r²SCAN run on Nb2TaC2 in Immm finished: shear elastic modulus = 138 GPa, E-modulus = 348 GPa, Poisson's ratio (μ) = 0.26, density = 9.94 g/cm3, bulk modulus under hydrostatic loading = 244 GPa, universal elastic anisotropy (A_U) = 0.29
r²SCAN run on Zn5Ag2Co in I4/mmm finished: E_f = -0.02 eV per atom
HSE run on Ga2Se2S in Cc finished: calculated band gap = 2.15 eV
r2SCAN+U run on V5MgO12 in P1 finished: effective mass of holes in the b direction = 3.6 m₀, m* of holes at 14° from the a-axis = 8.9 m₀
r²SCAN run on CuBa2 in C2/m finished: Cu–Cu nearest-neighbor distance = 2.52 Å, minimum Ba–Cu interatomic distance = 3.28 Å
r²SCAN run on MgZrPd2Ga2 in P-3m1 finished: E_f = -0.66 eV per atom
r²SCAN run on ZrPdLi4O6 in C2 finished: principal component of the electric field gradient at the zirconium site = 3.07 ×10²¹ V/m², Zr-site field-gradient asymmetry parameter = 0.13, magnitude of e²qQ/h at the Zr site = 13.1 MHz, highest NQR transition frequency for Zr = 3.90 MHz
r2SCAN + spin-orbit coupling run on Sb3O4F in P2/c finished: valence-band spin splitting Δ_v = 0.00 meV, valence-band linear Rashba/Dresselhaus spin-splitting coefficient = 0.00 eV Å, magnitude of the conduction-band spin splitting = 0.00 meV, spin-splitting coefficient α for conduction electrons = 0.00 eV Å
r²SCAN run on Y2CaO4 in Cmcm finished: hydrostatic pressure coefficient of the energy gap = -14.2 meV/GPa, calculated band-gap deformation potential dE_g/d ln V = 1.83 eV, calculated rate of change of the minimum vertical gap with the natural logarithm of volume = 1.74 eV, bulk modulus under hydrostatic loading = 129 GPa
r2SCAN shifted to the HSE06 gap run on NaZn(CO3)(OH) in Pc finished: n(0) = 1.60, high-frequency dielectric constant = 2.55, index of refraction at 589 nm = 1.61, long-wavelength birefringence = 0.109, birefringence Δn at 589 nm = 0.114, V-number = 62
r2SCAN+rVV10 run on lead(II) oxide (PbO) in Aem2 finished: in-plane electron effective mass = 0.27 m₀, electron density-of-states effective mass = 0.85 m₀, effective density of states for electrons at T = 300 K = 2e+19 per cm³, energy separation to the next conduction band = 1.09 eV, hole eff. mass = 1.8 m₀, intralayer hole effective mass = 2.3 m₀
r²SCAN run on Cs3BiAs2O8 in P-3m1 finished: As 4s electron count per atom (filled states) = 0.5, normalized first moment of the occupied As 4s projected density of states about the VBM = -8.08 eV, As 4p electron count per atom (filled states) = 1.2, normalized first moment of the occupied As 4p projected density of states about the VBM = -4.36 eV, O 2p electron count per atom (filled states) = 5.1, normalized first moment of the occupied O 2p projected density of states about the VBM = -2.05 eV
r²SCAN run on Al2Ta3 in P4132 finished: interband imaginary permittivity ε″ at 0.5 eV = 69, interband imaginary permittivity ε″ at 0.75 eV = 39, interband imaginary permittivity ε″ at 1 eV = 35, interband imaginary permittivity ε″ at 1.25 eV = 34, interband imaginary permittivity ε″ at 1.5 eV = 32, interband imaginary permittivity ε″ at 2 eV = 29
r²SCAN run on Pt2Pd2Sr2P3 in I-4m2 (remark: metallic, and in good metals electrons carry most of the heat) finished: Pugh's ratio B/G = 2.41, P-wave velocity V_P = 4.65 km/s, shear wave velocity = 2.40 km/s, average speed of sound = 2.69 km/s, θ_D = 301 K, κ_L,min = 0.74 W/m·K
r²SCAN run on Ta3IrN in Cmcm finished: minimum Ta–N interatomic distance = 2.14 Å, minimum Ta–Ir interatomic distance = 2.70 Å
r2SCAN+U run on nickel metavanadate (NiV2O6) in P-1 finished: m_h at 17° to [001] = 3.6 m₀, m* of holes at 17° from the a-axis = 5.5 m₀, hole effective mass at 7° from the normal to the ac plane = 12 m₀
r²SCAN run on Pt3NiY2Si4 in P-4m2 finished: interband imaginary permittivity ε″ at 3 eV = 10, interband imaginary permittivity ε″ at 5 eV = 8.0
r²SCAN run on SnFe4Nb in F-43m (remark: metallic, and in good metals electrons carry most of the heat) finished: Pugh's ratio B/G = 1.92, P-wave velocity V_P = 5.65 km/s, shear wave velocity = 3.13 km/s, average speed of sound = 3.49 km/s, θ_D = 430 K, κ_L,min = 1.1 W/m·K
r²SCAN run on AlAu6Ba2Ge in Immm finished: density of states at the Fermi energy = 0.30 per eV per atom
r²SCAN run on Ga2ZnPdY in I-4m2 finished: unscreened free-carrier plasma energy ħω_p = 5.77 eV, smallest principal Drude plasma energy ħω_p = 5.53 eV, lowest plasmon energy = 13.92 eV, negative of the ratio of the real to the imaginary part of the permittivity at 633 nm = 0.96, absorptance averaged over the solar spectrum in the opaque limit = 36 %, visible light transmission (VLT) through a 10 nm film = 48 %
r²SCAN run on La2YAg2Al7 in R-3m finished: E_f = -0.46 eV per atom
r²SCAN run on Sr2YRh4Sn3 in P-4m2 finished: ε′(633 nm) = 2.7, imaginary dielectric function ε_2(633 nm) = 16
r²SCAN run on InWZr2 in P4/mmm finished: minimum Zr–W interatomic distance = 2.90 Å, minimum Zr–In interatomic distance = 3.08 Å
r²SCAN run on Bi2PtS in R-3m finished: Pt 5d electron count per atom (filled states) = 9.1, platinum 5d band centre (filled states only, Fermi level at zero) = -3.35 eV, Bi 6s electron count per atom (filled states) = 1.9, bismuth 6s band centre (filled states only, Fermi level at zero) = -10.89 eV, Bi 6p electron count per atom (filled states) = 2.7, bismuth 6p band centre (filled states only, Fermi level at zero) = -3.71 eV